Computed values

Q: What does rev-vdW-DF2 give for the reaction CHCHCHCHC* + O* → CCHCHCHC* + OH* on Ru(0001) (remark: not checked against measurements)?
A: The reaction energy with each species adsorbed separately is 0.31 eV.

Task: estimate the rev-vdW-DF2 result for the HBr(a) → Br(a) + H(a) dissociation step on the Mo(111) facet (remark: not checked against measurements).
Answer: reaction energy with each species adsorbed separately -2.49 eV